{"formula": "CdCu2GeTeS3", "sg": "Cm", "xc": "r2SCAN", "hole-polaron mass m_pol [m0]": 0.63}
{"formula": "Sr3Mn2Cu2P4 (strontium manganese copper phosphide)", "sg": "P-3m1", "xc": "r²SCAN with spin–orbit coupling", "Mn orbital magnetic moment (spin quantization axis along c) [Bohr magnetons]": 0.004, "local orbital moment on Mn for spin quantisation along the a axis [Bohr magnetons]": 0.007}
{"formula": "two-layer pseudowollastonite (CaSiO3)", "case": "O_i defect", "xc": "r²SCAN with HSE06 band edges", "300 K emission peak width (FWHM) for capture of a CBM electron by the +1 charge state [eV]": 0.87}
{"formula": "Ba-Pt compound Ba4Pt", "sg": "Cmce", "xc": "r²SCAN+rVV10", "electric field gradient (EFG) Vzz at platinum nuclei [×10²¹ V/m²]": 8.77, "ηQ(Pt)": 0.63}
{"formula": "Ag2KSbS4", "sg": "I-42m", "xc": "revTPSS", "calculated minimum direct band gap [eV]": 1.25}
{"formula": "AuNbP2O8", "sg": "C2/m", "xc": "r2SCAN", "electric field gradient (EFG) Vzz at gold nuclei [×10²¹ V/m²]": -31.4, "ηQ(Au)": 0.16, "magnitude of the Au quadrupole coupling constant [MHz]": 415, "highest nuclear quadrupole resonance frequency of gold [MHz]": 208}
{"formula": "TaN(11-20) [P-62m]/RuAl(100) [Pm-3m] interface", "xc": "r²SCAN+rVV10", "contact potential difference Φ(film) − Φ(substrate) [eV]": 0.82}
{"formula": "PdIrTe3 (palladium iridium telluride)", "sg": "Cmc21", "case": "Mössbauer signal from 193Ir nuclei", "xc": "r2SCAN", "Ir Mössbauer ΔEQ [mm/s]": -0.97, "electric field gradient (EFG) Vzz at iridium nuclei [×10²¹ V/m²]": -5.66, "ηQ(Ir)": 0.84}
{"formula": "Ni-Pd compound Ni3Pd", "sg": "I4/mmm", "xc": "r²SCAN with spin–orbit coupling", "Pd orbital magnetic moment (spin quantization axis along c) [Bohr magnetons]": 0.028, "local orbital moment on Pd for spin quantisation along the a axis [Bohr magnetons]": 0.029}
{"formula": "V2Rh5Ir", "sg": "Amm2", "case": "193Ir Mössbauer spectrum", "xc": "r2SCAN", "Ir Mössbauer ΔEQ [mm/s]": 1.21, "electric field gradient (EFG) Vzz at iridium nuclei [×10²¹ V/m²]": 6.93, "ηQ(Ir)": 0.92}
{"formula": "La6RhBr10 (lanthanum rhodium bromide)", "sg": "P-1", "xc": "r²SCAN+rVV10", "total magnetic moment per atom [Bohr magnetons per atom]": 0.00}
{"formula": "ZnO (zinc oxide)", "sg": "P63mc", "xc": "r²SCAN with spin–orbit coupling", "remark": "The undoped crystal's own electrons and holes change the coefficient by 10 μV/K or more up to 10¹⁸ per cm³ at 900 K, and the second set's often at heavier doping and lower temperature too. Those values hang on the gap, and on giving electrons and holes the same relaxation time. r2SCAN usually makes a gap too narrow. HSE06 gives these bands a gap of 2.45 eV", "undoped Seebeck coefficient at 600 K [uV/K]": -797}